Ba2MnP2 (Ibam) | r2SCAN+rVV10 | largest spin moment within a sphere: 3.87 μB
monoclinic CoRh3Ir4 (#12) | r²SCAN | largest spin moment within a sphere: 2.09 μB
monoclinic Tl3Pb2US6 (#12) | r2SCAN+rVV10 | largest spin moment within a sphere: 1.22 μB
orthorhombic CrHPO3·2H2O (#19) | r2SCAN+U | largest spin moment within a sphere: 3.11 μB | mean spin splitting in the top 1 eV of filled states: 0.001 eV | mean spin splitting in the bottom 1 eV of empty states: 0.006 eV | best other order less best altermagnet: 0.2 meV per magnetic atom